First-principles data

Q: What does HSE06 give for Si3BC3P (P3m1, #156)?
A: The calculated band gap is 1.35 eV.

Q: What does r2SCAN give for SrY2S4 (Fd-3m, #227)?
A: The density is 3.28 g/cm³, the energy above competing phases is 83 meV/atom and the cohesive energy is 5.50 eV/atom.
As measured, SrY2S4 (Th3P4 type, I-43d) has a density of 4.2 g/cm³ (pycnometer).

Task: estimate the r2SCAN+rVV10 result for Y2CI2 (R-3m, #166).
Answer: volume 26.9 Å³/atom

Task: estimate the r2SCAN result for LaRuGe3 (I4mm).
Answer: volume 19.9 Å³/atom

Q: What does r2SCAN give for RhSn4 (P3121)?
A: The net moment is 0.00 μB/atom.

Q: What does band-to-band tunnelling in the simulated diode, from HSE06-matched PBE bands give for 1.4 µm of Al2GaInP4, doped to 3e16 cm⁻³ (remark: an upper limit)?
A: The log10 of the tunnelling current at breakdown is -20 A/cm².

Q: What does PBEsol give for lone Zr in HfO2, 2 nm on 1.25 nm of SiO2?
A: The equivalent oxide thickness is 1.70 nm.

Task: estimate the r2SCAN result for BaAc2MgO5 (I4/mcm, #140).
Answer: volume 16.6 Å³/atom